Calculated properties

Calculations on the TaNb4Se2S2 (001) surface (C2/m, #12) (20.8 Å thick film) with BEEF-vdW yield a density of states N(E) averaged over approximately E_F ± 0.2 eV of 0.505 states/eV per atom.
Calculations on Co2CuSn4 (R-3m, #166) with HSE03 yield a density of states N(E) averaged over approximately E_F ± 0.2 eV of 0.408 states/eV per atom.
Calculations on CaMg3Zn (P2_1/m, #11) with HISS yield a density of states N(E) averaged over approximately E_F ± 0.2 eV of 0.411 states/eV per atom.
With optB88-vdW, we obtain for the (100) surface of Ca2Pt2In (C2/c) (9.7 Å film) a density of states N(E) averaged over approximately E_F ± 0.2 eV of 0.513 states/eV per atom.
With DFT-r2SCAN, we obtain for a two-dimensional structure of Pt4SSe4Te3 (Pm, #6) (2-layer stack) a density of states N(E) averaged over approximately E_F ± 0.2 eV of 0.231 states/eV per atom.
Calculations on the (11-20) surface of SrIrZn2 (R-3m) (8.6 Å film) with MS-B86bl yield a density of states N(E) averaged over approximately E_F ± 0.2 eV of 0.404 states/eV per atom.
With DFT-r2SCAN, we obtain for the (110) surface of MoIr (P4/mmm) (9.7 Å film) a density of states N(E) averaged over approximately E_F ± 0.2 eV of 0.884 states/eV per atom.
Calculations on the (100) surface of La2Ag2O5 (C2/m) (18.4 Å film) with r²SCAN+D3(BJ) yield a density of states N(E) averaged over approximately E_F ± 0.2 eV of 0.271 states/eV per atom.
Calculations on the MgPd8 (100) surface (I4/mmm, #139) (8.2 Å thick film) with DFT-PBEsol yield a density of states N(E) averaged over approximately E_F ± 0.2 eV of 1.499 states/eV per atom.
With DFT-PBEsol, we obtain for the PdAuAg4 (100) surface (C2/m, #12) (17.0 Å thick film) a density of states N(E) averaged over approximately E_F ± 0.2 eV of 0.280 states/eV per atom.
Calculations on a (10-10) film of Sr2CaAg6 (about 7 Å thick ({11-20} on the underlying hexagonal axes)) with DFT-r2SCAN (remark: doubtful: the k-mesh, or the interpolation on it, may be too coarse) yield a density of states N(E) averaged over approximately E_F ± 0.2 eV of 0.322 states/eV per atom.
With DFT-PBEsol, we obtain for YbAu2 (I4/mmm, #139) a density of states N(E) averaged over approximately E_F ± 0.2 eV of 5.060 states/eV per atom and an average band velocity magnitude at E_F of 0.572 10⁵ m/s.
With vdW-DF3-opt1, we obtain for Ti2Ga3 (P4/m, #83) a density of states N(E) averaged over approximately E_F ± 0.2 eV of 0.549 states/eV per atom.
With DFT-PBEsol, we obtain for Mn2Ga2Sn (P-3m1, #164) a density of states N(E) averaged over approximately E_F ± 0.2 eV of 0.547 states/eV per atom, an electron spin polarization in an energy window around E_F of 2.88 % and a maximum local spin moment of 2.196 Bohr magnetons.
With DFT-r2SCAN, we obtain for the Co4NiAl5 (110) surface (P4/mmm, #123) (6.0 Å thick film) a density of states N(E) averaged over approximately E_F ± 0.2 eV of 0.646 states/eV per atom.
Calculations on the Mo2Ru3Ni (11-20) surface (P-6m2, #187) (8.2 Å thick film) with DFT-r2SCAN yield a density of states N(E) averaged over approximately E_F ± 0.2 eV of 0.918 states/eV per atom, an electron spin polarization in an energy window around E_F of -14.82 % and a maximum local spin moment of 0.761 Bohr magnetons.
Calculations on the (110) surface of La3InGe (Fmmm) (8.7 Å film) with DFT-r2SCAN yield a density of states N(E) averaged over approximately E_F ± 0.2 eV of 0.960 states/eV per atom.
Calculations on the ordered W0.5Mo0.5 (100) surface (P4/nmm, #129) (8.9 Å thick film) with DFT-r2SCAN (remark: doubtful) yield a density of states N(E) averaged over approximately E_F ± 0.2 eV of 0.786 states/eV per atom.
With optB88-vdW, we obtain for the PtZn3 (100) surface (Pmmn, #59) (8.7 Å thick film) a density of states N(E) averaged over approximately E_F ± 0.2 eV of 0.319 states/eV per atom.
Calculations on the ScGaAl (010) surface (Pnma, #62) (8.1 Å thick film) with DFT-PBEsol yield a density of states N(E) averaged over approximately E_F ± 0.2 eV of 0.710 states/eV per atom.
With DFT (LDA), we obtain for the (100) surface of TiNi2Al5 (I4/mmm) (9.8 Å film) a density of states N(E) averaged over approximately E_F ± 0.2 eV of 0.489 states/eV per atom.
With DFT-r2SCAN, we obtain for the RhNiAl2 (110) surface (Fm-3m, #225) (4.1 Å thick film) a density of states N(E) averaged over approximately E_F ± 0.2 eV of 0.558 states/eV per atom.
Calculations on the CaTi2Ir2 (100) surface (I4/mmm, #139) (8.4 Å thick film) with HSEsol+SOC yield a density of states N(E) averaged over approximately E_F ± 0.2 eV of 0.512 states/eV per atom.
With DFT-PBEsol, we obtain for the SrNiGa3 (100) surface (I4mm, #107) (6.4 Å thick film) a density of states N(E) averaged over approximately E_F ± 0.2 eV of 0.677 states/eV per atom.
With HSE12s, we obtain for the NiAl12 (001) surface (Im-3, #204) (7.5 Å thick film) (remark: doubtful) a density of states N(E) averaged over approximately E_F ± 0.2 eV of 0.325 states/eV per atom.
With DFT-r2SCAN, we obtain for the KZrTe2 (11-20) surface (R3m, #160) (6.1 Å thick film) a density of states N(E) averaged over approximately E_F ± 0.2 eV of 0.285 states/eV per atom.
Calculations on a (110) thin film of Ba2SrZn (ca. 8 Å thick, outermost barium exchanged for rubidium) with DFT-PBEsol yield a density of states N(E) averaged over approximately E_F ± 0.2 eV of 0.950 states/eV per atom.
Calculations on the (0001) surface of CrRu3 (P63/mmc) (6.3 Å film) with DFT-PBEsol yield a density of states N(E) averaged over approximately E_F ± 0.2 eV of 1.015 states/eV per atom, an electron spin polarization in an energy window around E_F of -19.23 % and a maximum local spin moment of 1.283 Bohr magnetons.
With DFT-HSE06, we obtain for the (100) surface of CaScPt2Al (I-4m2) (8.3 Å film) a density of states N(E) averaged over approximately E_F ± 0.2 eV of 0.465 states/eV per atom.
With r²SCAN+rVV10, we obtain for the BaCuMnSe3 (110) surface (Cmcm, #63) (11.4 Å thick film) a density of states N(E) averaged over approximately E_F ± 0.2 eV of 0.346 states/eV per atom, an electron spin polarization in an energy window around E_F of 93.98 % and a maximum local spin moment of 4.336 Bohr magnetons.
Calculations on a (110) film of Hf3RhCu2 (about 9 Å thick ({110} on the underlying cubic axes), with Au for the outermost Cu) with DFT-PBEsol yield a density of states N(E) averaged over approximately E_F ± 0.2 eV of 0.890 states/eV per atom.
With DFT-r2SCAN, we obtain for the Ag7Cu2 (100) surface (C2/m, #12) (8.6 Å thick film) a density of states N(E) averaged over approximately E_F ± 0.2 eV of 0.264 states/eV per atom.